{"formula": "tetragonal PbZr₀.₅Ti₀.₅O₃(001) thin film (space group P4mm) with gold (001) top and bottom electrodes shorted together", "case": "16 cation planes thick, ending in (Zr,Ti)O2 below and PbO above, ordered alloy, fcc Au strained to fit the film, abrupt single-domain model", "xc": "r2SCAN+rVV10", "remark": "not checked against measurements; sensitive to the k-mesh; such voltages were far off in lab checks, mostly with the wrong sign", "built-in bias from the top-minus-bottom electron barrier difference at zero electric displacement [V]": 0.32}
{"formula": "short-circuited Rh(111)/Hf₀.₅Zr₀.₅O₂(111)/Rh(111) capacitor with the film in the ferroelectric Pca2_1 phase", "case": "6 cation planes thick, ordered alloy, fcc Rh strained to fit the film, abrupt single-domain model, polarization counted from cubic fluorite, with 1 O removed for each outermost cation at its top interface", "xc": "RPBE on r2SCAN+rVV10 geometries", "remark": "not checked against measurements; such voltages were far off in lab checks, mostly with the wrong sign", "built-in bias from the top-minus-bottom electron barrier difference at zero electric displacement [V]": -0.46}
{"formula": "wurtzite-phase Al₀.₆₇Sc₀.₃₃N (0001) layer between two grounded Ti-terminated TiN (111) contacts", "case": "8 cation planes thick, ordered alloy with zigzag chains of the rarer cation, rock-salt TiN strained to fit the film, abrupt single-domain model, with Hf in place of all the outermost cations at its top interface", "xc": "RPBE on r2SCAN+rVV10 geometries", "remark": "not checked against measurements; the electrode is strained by up to 5.6%; such voltages were far off in lab checks, mostly with the wrong sign", "built-in bias from the top-minus-bottom electron barrier difference at zero electric displacement [V]": -0.30}
{"formula": "a shorted capacitor of wurtzite Al0.67Sc0.33N (0001) between Mo(110) electrodes", "case": "8 cation planes thick, ordered alloy with zigzag chains of the rarer cation, bcc Mo strained to fit the film, abrupt single-domain model, with Al in place of all the outermost cations at its top interface", "xc": "PBEsol on r2SCAN+rVV10 geometries", "remark": "not checked against measurements; such voltages were far off in lab checks, mostly with the wrong sign", "built-in bias from the top-minus-bottom electron barrier difference at zero electric displacement [V]": -0.03}
{"formula": "a shorted capacitor of polar (Pca21) Hf0.5Zr0.5O2 (001) between Si-ended CoSi2(001) electrodes", "case": "8 cation planes thick, ordered alloy, fluorite-type CoSi2 strained to fit the film, abrupt single-domain model, polarization counted from cubic fluorite, with 1/2 O added for each outermost cation at its top interface", "xc": "RPBE on r2SCAN+rVV10 geometries", "remark": "not checked against measurements; the electrode is strained by up to 5.1%; such voltages were far off in lab checks, mostly with the wrong sign", "built-in bias from the top-minus-bottom electron barrier difference at zero electric displacement [V]": 0.24}
{"formula": "a shorted capacitor of wurtzite Al0.67Sc0.33N (0001) between Pt(111) electrodes", "case": "8 cation planes thick, ordered alloy with zigzag chains of the rarer cation, fcc Pt strained to fit the film, abrupt single-domain model, with Sc in place of all the outermost cations at its top interface", "xc": "TASK on r2SCAN+rVV10 geometries", "remark": "not checked against measurements; such voltages were far off in lab checks, mostly with the wrong sign", "built-in bias from the top-minus-bottom electron barrier difference at zero electric displacement [V]": 0.64}
{"formula": "a shorted capacitor of polar (Pca21) Hf0.5Zr0.5O2 (001) on Ti-ended TiN(111) and under Au(111)", "case": "8 cation planes thick, ordered alloy, rock-salt TiN and fcc Au strained to fit the film, abrupt single-domain model, polarization counted from cubic fluorite", "xc": "PBEsol on r2SCAN+rVV10 geometries", "remark": "not checked against measurements; an electrode reconstructed; such voltages were far off in lab checks, mostly with the wrong sign", "built-in bias from the top-minus-bottom electron barrier difference at zero electric displacement [V]": 1.93}
{"formula": "short-circuited RuO₂(100)/Hf₀.₅Zr₀.₅O₂(001)/RuO₂(100) capacitor with a polar Pca2_1 film and O-terminated electrodes", "case": "8 cation planes thick, ordered alloy, rutile RuO2 strained to fit the film, abrupt single-domain model, polarization counted from cubic fluorite, with 1/2 H added for each outermost cation at its top interface", "xc": "PBEsol on r2SCAN+rVV10 geometries", "remark": "not checked against measurements; an electrode reconstructed; sensitive to spin; such voltages were far off in lab checks, mostly with the wrong sign", "built-in bias from the top-minus-bottom electron barrier difference at zero electric displacement [V]": -0.17}